Simulation summary

According to DFT-HSE06, Zn2GeSiP4 [I-42m] has a calculated direct band gap of 1.345 eV and a direction-averaged hole mass mh (harmonic mean) of 0.265 m₀.
According to r²SCAN0, ScHgOSe [C2/m] has a calculated direct band gap of 2.952 eV.
At the AK13 level, K2SeI4 [I4/mmm] shows a calculated direct band gap of 2.113 eV.
At the DFT-r2SCAN level, Si2S3O [C2] (+3% (010) biaxial strain, out-of-plane dimension fixed) shows a calculated direct band gap of 3.754 eV.